Computed values

Task: estimate the DFT (PBEsol) result for Al2At3 [I41/amd].
Answer: lowest optical phonon frequency at Γ (imaginary shown as negative) -41.05 cm-1

Task: estimate the HISS result for AgPtTi [P4/nmm].
Answer: electronic DOS in a window of about ±0.2 eV centered on the Fermi energy 0.283 states/eV per atom

Q: What does GFN1-xTB (tight binding) give for GeSiC [P3m1] (at 6 GPa) (remark: without LO-TO splitting)?
A: The highest phonon wavenumber at q = 0 (without LO–TO splitting) is 694 cm-1.

Q: What does vdW-DF3-opt1 give for AgY5 [P4/mmm]?
A: The electronic DOS in a window of about ±0.2 eV centered on the Fermi energy is 1.435 states/eV per atom.